First-principles data

rev-vdW-DF2 run on CF2(ads) on Rh(211) finished: shortest C–Rh bond length between adsorbate and surface = 2.03 Å, r_max(F–C), adsorbate-internal bonds = 1.36 Å